DFT results

Formula & System & Functional & Remark & Result \\
\hline
CCHCHCCHC adsorbed on Ru(0001) with an O precoverage of 9.8 nm⁻² & slab cell with a surface area of 1.02 nm² & r2SCAN+rVV10//rev-vdW-DF2 & the same calculation in rev-vdW-DF2 missed its lab check on clean surfaces & formation energy relative to CH$_4$(g) and H$_2$(g) 8.33 eV; adsorption energy relative to that on the clean surface (positive = destabilized) 2.42 eV \\
O_i in a-InGaZnO$_4$ & at a site where it rests at charge 0 as a peroxide ion, with O bonded to In at 2.15 Å, Ga at 2.20 Å, In at 2.30 Å, and O bonded to Ga at 1.95 Å, Zn at 2.13 Å, Fermi level at the conduction band minimum, against ½O2 & HISS & a learned potential made the glass; not checked against measurements, and a related check on crystals missed; one site in one model & formation energy in charge state 0 0.77 eV \\
MoCl adsorbed on Mo(110) with an Cl precoverage of 7.1 nm⁻² & slab cell with a surface area of 1.12 nm² & rev-vdW-DF2 & this method missed its lab check on clean surfaces & formation energy (reference species: Mo(s), HCl(g), H$_2$(g)) 0.23 eV; adsorption energy relative to that on the clean surface (positive = destabilized) 0.96 eV \\
Rh(cod)Cp adsorbed on Rh(111) precovered with 5.1 H per nm² & 1.57 nm² cell, cod: 1,5-cyclooctadiene & optB88-vdW//rev-vdW-DF2 & the same calculation in rev-vdW-DF2 missed its lab check on clean surfaces & formation energy (against Rh(cod)Cp(g)) -1.44 eV; adsorption energy relative to that on the clean surface (positive = destabilized) 0.07 eV \\